First-principles data

Sc4Nb4SnGe3 in I4mm; rev-vdW-DF2 (remark: doubtful: it includes the strain energy of another functional's geometry); enthalpy of mixing ΔH_mix from the P4/nmm end members ScNbGe and ScNbSn 16.56 meV atom⁻¹